DFT results

When Sn2LaLi in Cmcm (at the r2SCAN equilibrium geometry, lattice constants ordered c < a < b) is calculated with PBEsol + Boltzmann transport with a constant mean free path (remark: the same calculation in r2SCAN missed its lab check; so anisotropic that a polycrystal's value can lie far from the mean), the Hall carrier concentration nH at 295 K (from the magnitude of the mean RH) is 0.462 ×10²² cm⁻³ and the Hall mobility at 295 K divided by the mean free path in nm is 4.33 cm2/V·s.

When a Zn atom (bonded to 5 O; 3.50 Å from the defect) at interstitial H (charge +1; as a hydroxyl; nearest metals Ga at 2.4 Å, Zn at 2.4 Å, Ga at 2.6 Å, In at 2.9 Å and Ga at 3.1 Å) in amorphous In-Ga-Zn oxide (In:Ga:Zn = 1:3:6) is calculated with DFT (r2SCAN) (remark: not checked against measurements; a learned potential made the glass; without the cell's charged background, about 0.2 eV higher per unit of positive charge; with the core hole its sign may differ), the initial-state Zn 1s core-level binding energy shift relative to the Zn average in the defect-free film is 0.56 eV and the initial-state ΔBE(Zn 1s) vs. the same atom without the defect is 0.04 eV.